First-principles data

Compound, Space group, Theory, Result
Hf2S3Se, "P3m1, No. 156", PBE+D3(BJ), crystallographic density Dx 6.543 g/cm3; average distance from each atom to its closest neighbor 2.558 angstrom; length of lattice vector a 3.630 angstrom; lattice parameter c 23.66 angstrom; Hf-site bond length averaged over the 6 nearest neighbours 2.569 angstrom
CuNbO3, Cc, DFT (r2SCAN), crystallographic density Dx 6.152 g/cm3; average distance from each atom to its closest neighbor 1.938 angstrom; length of lattice vector a 8.885 angstrom; b-axis length 5.240 angstrom; lattice parameter c 5.544 angstrom; lattice angle β of the conventional cell 121.2 deg